Computed values

When TlIn (R-3m) is calculated with revPBE, the D(E) averaged from about 0.2 eV below to about 0.2 eV above EF is 0.541 states/eV per atom and the mean Fermi velocity ⟨vF⟩ is 10.79 10⁵ m/s.

We ran PBE+D3 on hexagonal GaTe (P63/mmc) and found that its D(E) averaged from about 0.2 eV below to about 0.2 eV above EF is 0.017 states/eV per atom.

We ran DFT (PBEsol) on the (100) surface of GaAl6 (C2/m) (4.7 Å thick) and found that its D(E) averaged from about 0.2 eV below to about 0.2 eV above EF is 0.457 states/eV per atom.

We ran revPBE on ordered TaAs0.5P0.5 (Imm2) and found that its D(E) averaged from about 0.2 eV below to about 0.2 eV above EF is 0.139 states/eV per atom.

We ran r2SCAN meta-GGA on the (001) surface of B19 WIr (9.7 Å thick) and found that its D(E) averaged from about 0.2 eV below to about 0.2 eV above EF is 0.823 states/eV per atom.

We ran vdW-DF-C09 on the (100) surface of ordered TiGe0.5Si1.5 (C2) (8.5 Å thick) and found that its D(E) averaged from about 0.2 eV below to about 0.2 eV above EF is 0.479 states/eV per atom.

We ran DFT-LDA on the (11-20) surface of PbSiGe2 (P3m1) (6.3 Å thick) and found that its D(E) averaged from about 0.2 eV below to about 0.2 eV above EF is 0.546 states/eV per atom.

When the (010) surface of TcO2 (P21/c) (7.1 Å thick) is calculated with revPBE, the D(E) averaged from about 0.2 eV below to about 0.2 eV above EF is 0.623 states/eV per atom.

We ran DFT-LDA on the (110) surface of ZrTiGe2Si2 (F222) (4.3 Å thick) and found that its D(E) averaged from about 0.2 eV below to about 0.2 eV above EF is 0.544 states/eV per atom.

We ran r2SCAN meta-GGA on a (110) film of NaBi (about 12 Å thick ({100} on the underlying cubic axes)) (remark: doubtful) and found that its D(E) averaged from about 0.2 eV below to about 0.2 eV above EF is 0.598 states/eV per atom.

We ran DFT (PBE) on the (110) surface of TaTiRu2 (P4/mmm) (6.5 Å thick) (remark: doubtful) and found that its D(E) averaged from about 0.2 eV below to about 0.2 eV above EF is 0.765 states/eV per atom.

We ran DFT-LDA on the (110) surface of RuCuAl2 (Cmme) (8.7 Å thick) and found that its D(E) averaged from about 0.2 eV below to about 0.2 eV above EF is 0.521 states/eV per atom.

When a film with its surfaces parallel to the (001) planes of ordered Ga0.2Al0.8 (slab thickness ca. 12 Å, Miller indices {311} in the underlying cubic lattice, Tl substitution at the outermost Al positions) is calculated with MS2, the D(E) averaged from about 0.2 eV below to about 0.2 eV above EF is 0.360 states/eV per atom.

When a (100) film of TaW (about 10 Å thick, with Mo for the outermost Ta) is calculated with r2SCAN meta-GGA (remark: doubtful), the D(E) averaged from about 0.2 eV below to about 0.2 eV above EF is 1.446 states/eV per atom.

When Co2AgCu (P4mm) is calculated with DFT (PBE), the D(E) averaged from about 0.2 eV below to about 0.2 eV above EF is 0.742 states/eV per atom, the mean Fermi velocity ⟨vF⟩ is 3.672 10⁵ m/s, the spin polarisation near the Fermi level is -57.15 % and the largest single-site spin moment (m_max) is 1.702 μB.

We ran DFT (PBEsol) on the (101) surface of CoNiSi4 (P4/mmm) (6.2 Å thick) (remark: doubtful) and found that its D(E) averaged from about 0.2 eV below to about 0.2 eV above EF is 0.220 states/eV per atom.

We ran optB88-vdW on the (100) surface of IrCoGeSi (P21) (9.2 Å thick) and found that its D(E) averaged from about 0.2 eV below to about 0.2 eV above EF is 0.779 states/eV per atom.

We ran DFT (PBE) on the (001) surface of B20 CrSi (11.4 Å thick) (remark: doubtful) and found that its D(E) averaged from about 0.2 eV below to about 0.2 eV above EF is 1.022 states/eV per atom.

We ran DFT (PBE) on B2 YRh (Pm-3m) and found that its D(E) averaged from about 0.2 eV below to about 0.2 eV above EF is 0.522 states/eV per atom.

We ran DFT (PBEsol) on a film with its surfaces parallel to the (001) planes of TiSi2 (approx. thickness 8 Å, V instead of the outermost Ti) and found that its D(E) averaged from about 0.2 eV below to about 0.2 eV above EF is 0.690 states/eV per atom.

We ran DFT-LDA on CuSn4 (Ccce) and found that its D(E) averaged from about 0.2 eV below to about 0.2 eV above EF is 0.418 states/eV per atom.

When the (100) surface of orthorhombic NiGe (10.6 Å thick) is calculated with DFT-LDA, the D(E) averaged from about 0.2 eV below to about 0.2 eV above EF is 0.433 states/eV per atom.

When the (110) surface of tetragonal SrSi2 (6.2 Å thick) is calculated with DFT (PBEsol), the D(E) averaged from about 0.2 eV below to about 0.2 eV above EF is 0.366 states/eV per atom.

When the (110) surface of LiIn (Pm-3m) (9.4 Å thick) is calculated with optB86b-vdW (remark: doubtful), the D(E) averaged from about 0.2 eV below to about 0.2 eV above EF is 0.291 states/eV per atom.